formula, space group, case, method, remark, result, measured
Ca2 In1 Ir1 N1, P4/mmm, "C atom occupying a N lattice site (C_N), site fraction 1/6", HSE06, -, density of states within about 0.4 eV of the Fermi level 0.349 states/eV per atom, -
ordered In2S0.5Se0.5Te2, Cm, -, r²SCAN, doubtful: it includes the strain energy of another functional's geometry, formation energy -0.45 eV per atom, -
Cr1 S4 Se2 W2, P3m1, "neutral Cr self-interstitial (Cr_i), 36 atoms per supercell", rVV10, "doubtful: the moment doesn't fit the electron count, so bands are partly filled on this k-mesh", net spin moment of the cell 5.125 μB; largest spin moment on one atom 3.776 μB, -
Zr4GaC3, P63/mmc, "neutral Zr vacancy (3-fold site), 48-atom cell, from the pure elements", HSE06, doubtful: it includes the strain energy of another functional's geometry, formation energy 6.08 eV, -
Bi1 In1 S1, -, "I atom occupying a S lattice site (I_S) in a sheet, site fraction 1/12", HSE06, "doubtful: a missing or small moment may come from starting with too little spin, or none", calculated widest gap near the Fermi level 1.479 eV; calculated gap between filled and empty levels 0.000 eV, -
Al1 O2 S1 Y1, P4mm, "neutral S vacancy defect (Vac_S), 40 atoms per supercell", HSE06, -, calculated widest gap near the Fermi level 2.539 eV; calculated gap between filled and empty levels 2.539 eV, -
As3 Ga2 In4 N3, P3m1, "Cd atom occupying an In lattice site (Cd_In) (site 4 of 4), site fraction 1/16", r2SCAN+D4, -, substitution energy 0.32 eV, -
Bi1 Li2 O6 Ta1, R3, "Zr atom occupying a Ta lattice site (Zr_Ta), site fraction 1/7", HSE06, "doubtful: the cells may be in different spin or electronic states, so their differences needn't come from the stated change", calculated widest gap near the Fermi level 2.766 eV; calculated gap between filled and empty levels 0.186 eV; largest spin moment on one atom 0.197 μB, -
Ag1 Au4 Pt1, Cmc21, -, PET-OMAD-S (machine-learned potential), -, bulk modulus 169 GPa, -
Rh2CoCu2Al5, Amm2, -, r²SCAN, doubtful, bulk modulus 169 GPa, -
Cu1 Hf1 Pt2, I4/mmm, "(100) surface, film 5.9 angstroms in thickness", PBEsol, -, work function 4.66 eV, -
C1 Ge1 Si2, Pmm2, "neutral Ge vacancy defect (Vac_Ge) (site 2 of 3), 48 atoms per supercell, pure elements as reference", PET-OMAD-S (machine-learned potential), -, formation energy -0.83 eV, -
MnPd3Pt2, C2, -, BLYP, not the ground state, calculated band gap 0.00 eV, -
cubic Sc2O3, Ia-3, -, r²SCAN, -, formation energy -3.87 eV per atom, "formation enthalpy -1909 kJ/mol (C-type (bcc), 298.15 K)"
Ga1 Si2 Ti5, I4/mcm, "neutral Ti vacancy defect (Vac_Ti) (11-fold site), 32 atoms per supercell", PBEsol, -, density of states within about 0.4 eV of the Fermi level 1.089 states/eV per atom, -
Pd4 Y1 Zn8, C2/m, "neutral Zn vacancy defect (Vac_Zn) (site 2 of 4), 26 atoms per supercell", r2SCAN+rVV10, -, density of states within about 0.4 eV of the Fermi level 0.412 states/eV per atom, -
Ru, -, "(10-11) surface, film 4.1 angstroms in thickness", HSE06, doubtful: it includes the strain energy of another functional's geometry, surface energy 3.07 J/m², -
Ti2NbVO8, Imm2, "(100) surface, 9.8 Å film", LDA, -, density of states within about 0.2 eV of the Fermi level 0.341 states/eV per atom; spin polarisation near the Fermi level 56.31 %; largest spin moment on one atom 1.984 μB, -
Ag1 B2 Cu1 Se4, I-4, -, MS1, doubtful: the cell and its end members may not have kept one structure, energy of mixing from CuBSe2 and AgBSe2 in the I-42d structure 24.28 meV/atom, -
I3 K2 Na1, Immm, "(100) surface, film 4.8 angstroms in thickness", PBEsol, -, surface energy 0.15 J/m², -
Ba2 Cd1 P2, Cmc21, -, vdW-DF-C09, -, electron effective mass 0.16 electron masses, -
TaRh2Ni, I4/mmm, -, SCAN+rVV10, -, density of states within about 0.4 eV of the Fermi level 0.993 states/eV per atom, -
Cd1 Co2 F6, P-31m, "(10-10) surface, film 13.4 angstroms in thickness", HSEsol, -, ionization energy 7.12 eV, -
Cu1 Hf4 Zn1, P4/mmm, "(110) surface, film 8.9 angstroms in thickness", TM, doubtful: it includes the strain energy of another functional's geometry, surface energy 2.30 J/m², -
Ba1 In3 Zn1, I4mm, "(100) surface, film 9.4 angstroms in thickness", SCAN+rVV10, -, density of states within about 0.2 eV of the Fermi level 0.561 states/eV per atom, -
GeCr2VSe6, R3, "neutral H interstitial, 40-atom cell", PBEsol, -, density of states within about 0.4 eV of the Fermi level 0.445 states/eV per atom; spin polarisation near the Fermi level 64.65 %; net spin moment of the cell 28.22 μB, -
HgC4N2H4Br2, C2/m, "(100) surface, 11.9 Å film", HSE06, doubtful: this method may have relaxed the cell to another structure than the given one, surface energy 0.03 J/m², -
Ni1 Ru1 Si3 W1, R3m, "(11-20) surface, film 5.8 angstroms in thickness", BEEF-vdW, -, density of states within about 0.2 eV of the Fermi level 0.720 states/eV per atom, -
Al1 Cu1 Mn1 Pt1, F-43m, "(110) surface, film 4.2 angstroms in thickness", r²SCAN, -, surface energy 1.47 J/m², -
Al1 Hf2, P63/mmc, -, PBEsol, -, volume 19.3 Å³ per atom, -
NbVMn2, P4/mmm, "(110) surface, 8.3 Å film", vdW-DF2, doubtful: it includes the strain energy of another functional's geometry, surface energy 2.15 J/m², -
ordered Ga0.5Al0.5As0.5Sb0.5, Cm, -, HSE03, -, calculated band gap 0.00 eV, -